DFT results

When TaW2MoS8 in #25 is calculated with r2SCAN+rVV10, the density of states within about 0.4 eV of the Fermi level is 0.199 states/eV per atom.

We ran DFT (PBEsol) on the point defect S_N (site 4 of 4) in W3Mo5N8 in #187 (x_S = 12.5%) and found that its density of states within about 0.4 eV of the Fermi level is 0.479 states/eV per atom.

When the point defect S_N in In2NAs in #156 (1/9 substitution) is calculated with DFT (PBEsol), the density of states within about 0.4 eV of the Fermi level is 0.166 states/eV per atom.

When the point defect Ni_Pt (site 2 of 3) in Pt3PdSi4 in #6 (1/12 substitution) is calculated with DFT (PBEsol), the density of states within about 0.4 eV of the Fermi level is 0.266 states/eV per atom.